Computed values

At the DFT (r2SCAN) level, AgIn$_{12}$Bi$_3$ [#123] shows a unscreened plasma energy of free electrons of 6.22 eV, a least unscreened plasma energy over polarisations of 4.15 eV, a lowest plasmon of 11.27 eV, a plasmonic quality −ε1/ε2 at 633 nm of 1.4, a sunlight absorbed by an opaque piece of 17 % and a daylight through a 10 nm film of 15 %. According to DFT (r2SCAN), Pd$_4$Te [#43] has a unscreened plasma energy of free electrons of 3.45 eV, a least unscreened plasma energy over polarisations of 2.98 eV, a plasmonic quality −ε1/ε2 at 633 nm of 0.15, a sunlight absorbed by an opaque piece of 39 %, a daylight through a 10 nm film of 24 % and a width of hyperbolic range of 0.00 eV.